Computed values

Q: What does r²SCAN give for orthorhombic ZnGeAsP [I2$_{1}$2$_{1}$2$_{1}$, no. 24]?
A: The electron m* (∥ a) is 0.24 mₑ, the electron effective mass along [010] is 0.25 mₑ and the electron effective mass m$_{e}$* along the c direction is 0.25 mₑ.

Q: What does r²SCAN give for monoclinic KNbS$_{6}$ [Cc, no. 9]?
A: The m$_{e}$* at 3° from c is 4.4 mₑ, the electron effective mass along [010] is 12 mₑ and the electron effective mass m* along a direction tilted 3° from the reciprocal axis a* is 19 mₑ.

Task: estimate the r²SCAN result for orthorhombic Ba$_{2}$ThO$_{4}$ [Pbam, no. 55].
Answer: electron effective mass m$_{e}$* along the c direction 0.51 mₑ, electron effective mass along [010] 0.85 mₑ and electron m* (∥ a) 1.0 mₑ

Q: What does r2SCAN+rVV10 give for triclinic Ag$_{2}$CuCdBr$_{6}$ [P1, no. 1]?
A: The m$_{e}$* at 4° from [11$\bar{1}$] is 2.3 mₑ, the m$_{e}$* at 13° from [1$\bar{1}$1] is 16 mₑ and the m$_{e}$* at 25° from [1$\bar{1}$$\bar{1}$] is 45 mₑ.

Q: What does r²SCAN give for monoclinic Ba$_{3}$AgTa$_{2}$O$_{9}$ [C2/m, no. 12]?
A: The electron effective mass along [010] is 1.4 mₑ, the m$_{e}$* at 20° from [10$\bar{1}$] is 1.6 mₑ and the electron effective mass along [101] is 9.2 mₑ.

Q: What does r²SCAN give for tetragonal Bi$_{2}$CmO$_{4}$At [P4/mmm, no. 123]?
A: The m$_{n}$* parallel to the (001) plane is 0.14 mₑ and the electron effective mass m$_{e}$* along the c direction is 0.54 mₑ.

Task: estimate the r2SCAN+rVV10 result for rhombohedral Li$_{2}$TlTmCl$_{6}$ [R$\bar{3}$, no. 148].
Answer: m$_{n}$* parallel to the (001) plane 1.2 mₑ and electron effective mass m$_{e}$* along the c direction 0.84 mₑ

Q: What does r2SCAN+U give for orthorhombic Na$_{2}$FeO$_{4}$ (sodium ferrate) [Cmcm, no. 63]?
A: The electron m* (∥ a) is 3.1 mₑ, the electron effective mass along [010] is 5.2 mₑ and the electron effective mass m$_{e}$* along the c direction is 30 mₑ.

Task: estimate the r2SCAN+rVV10 result for triclinic C$_{13}$H$_{12}$ClNO [P$\bar{1}$, no. 2].
Answer: m$_{e}$* at 22° from [110] 1.6 mₑ, m$_{e}$* at 3° from [1$\bar{1}$0] 2.9 mₑ and electron mass 2° off the ab-plane normal 23 mₑ

Q: What does r2SCAN+U give for tetragonal Rb$_{3}$WF$_{6}$ [P4/mnc, no. 128]?
A: The m$_{n}$* parallel to the (001) plane is 0.51 mₑ and the electron effective mass m$_{e}$* along the c direction is 0.53 mₑ.

Q: What does r²SCAN give for PbCrPaO6 [P312]?
A: The m$_{n}$* parallel to the (001) plane is 2.0 mₑ and the electron effective mass m$_{e}$* along the c direction is 0.87 mₑ.

Q: What does r2SCAN+U give for Ca₂CrRuO₆ [C2/m]?
A: The electron effective mass m* along a direction tilted 4° from the reciprocal axis a* is 0.74 mₑ, the m$_{e}$* at 4° from c is 1.9 mₑ and the electron effective mass along [010] is 2.1 mₑ.